- orthorhombic YBa4SbO8 in No. 65: TASK directionally averaged hole effective mass (harmonic mean) 3.599 m_0
- triclinic FeCuBr2I2 in No. 1, ε_biax = -1% in the (001) plane: HSE03 directionally averaged hole effective mass (harmonic mean) 2.169 m_0, largest single-site spin moment (m_max) 3.917 μB
- monoclinic ZnCd2Pb2Se5 in No. 8: PBEsol directionally averaged hole effective mass (harmonic mean) 0.334 m_0
- KIn2GaI4 in P2/m: r²SCAN (remark: doubtful) directionally averaged hole effective mass (harmonic mean) 0.302 m_0
- monoclinic GaCl2 in No. 8: optB88-vdW directionally averaged hole effective mass (harmonic mean) 1.041 m_0
- BeMg3S2Se2 in R3m, -0.75% biaxial strain in the (10-10) plane: PBEsol directionally averaged hole effective mass (harmonic mean) 0.589 m_0, strain energy Es 0.693 meV atom⁻¹, average in-plane stress (σxx + σyy)/2 (tensile > 0) -0.658 GPa
- trigonal Al5GaP5As in No. 156: MS2 directionally averaged hole effective mass (harmonic mean) 0.416 m_0
- triclinic Mg2Si2SbPAs2 in No. 1: PBEsol directionally averaged hole effective mass (harmonic mean) 0.229 m_0
- orthorhombic Y4S3O4 in No. 38, at p = 3 GPa: PBEsol directionally averaged hole effective mass (harmonic mean) 0.884 m_0
- alpha-O in No. 12: HISS (remark: doubtful) directionally averaged hole effective mass (harmonic mean) 5.265 m_0
- cubic Cu2NaRbH4 in No. 216: r²SCAN-L directionally averaged hole effective mass (harmonic mean) 0.610 m_0
- monoclinic BaSbO3 in No. 12, ε_[001] = +2.25%, uniaxial: HSE06 (remark: doubtful) directionally averaged hole effective mass (harmonic mean) 0.611 m_0
- triclinic AuAgLa2O4 in No. 2, ε_[010] = +2%, uniaxial: SCAN (remark: doubtful) directionally averaged hole effective mass (harmonic mean) 0.857 m_0
- triclinic Ga4Na4As3P in No. 1: EV93 directionally averaged hole effective mass (harmonic mean) 0.575 m_0
- trigonal HfBaP2O8 in No. 164: HSE06 (remark: doubtful) directionally averaged hole effective mass (harmonic mean) 2.628 m_0
- triclinic CsB3S5 in No. 1: r²SCAN directionally averaged hole effective mass (harmonic mean) 2.117 m_0
- tetragonal Al5PSb4 in No. 82, at p = 1.5 GPa: PBEsol directionally averaged hole effective mass (harmonic mean) 0.225 m_0
- trigonal GaInP2 in No. 156: AM05 directionally averaged hole effective mass (harmonic mean) 0.195 m_0
- tetragonal HfCaN2 in No. 129: MS2 directionally averaged hole effective mass (harmonic mean) 0.613 m_0
- BeHg3S4 in P-43m, at 2 GPa: LDA directionally averaged hole effective mass (harmonic mean) 0.807 m_0
- tetragonal AlAu2AsSe4 in No. 82: mBJ (remark: doubtful) directionally averaged hole effective mass (harmonic mean) 0.562 m_0
- rhombohedral AgF2H in No. 166: rSCAN (remark: doubtful) directionally averaged hole effective mass (harmonic mean) 5.877 m_0
- beta-GaS, ε_[11-20] = -0.75%, uniaxial: r²SCAN+D4 directionally averaged hole effective mass (harmonic mean) 0.552 m_0
- C6H6N2OTe2 in P21: LDA directionally averaged hole effective mass (harmonic mean) 1.748 m_0
- C3H6N8 in P-1, +2% biaxial strain in the (001) plane, other dimensions held: r²SCAN+D4 (remark: doubtful) directionally averaged hole effective mass (harmonic mean) 3.195 m_0
- monoclinic Sn2HfS4Se2 in No. 8: LDA directionally averaged hole effective mass (harmonic mean) 0.421 m_0
- Na2SiMoN4 in I-4, +4.5% biaxial strain in the (001) plane: r²SCAN+D3(BJ)-ATM directionally averaged hole effective mass (harmonic mean) 1.764 m_0, strain energy Es 18.79 meV atom⁻¹, average in-plane stress (σxx + σyy)/2 (tensile > 0) 4.881 GPa
- Hf2RuPdP2 in P-4m2: PBEsol directionally averaged hole effective mass (harmonic mean) 0.614 m_0, Hill shear modulus 52.91 GPa, VRH Young's modulus 143.9 GPa, C11 257.6 GPa, C12 115.8 GPa
- Br3F in Cmc21, at 2 GPa: LDA directionally averaged hole effective mass (harmonic mean) 1.836 m_0
- tetragonal Ga2CdGeAs4 in No. 121: r²SCAN-L (remark: doubtful: the gap is so narrow that the bands may be inverted) directionally averaged hole effective mass (harmonic mean) 0.056 m_0
- tetragonal BiGaIr2Nb2 in No. 122, constrained to the Nb2Co2GaBi lattice: vdW-DF2 directionally averaged hole effective mass (harmonic mean) 0.421 m_0
- hexagonal PbSiTeO6 in No. 188: mBEEF directionally averaged hole effective mass (harmonic mean) 0.708 m_0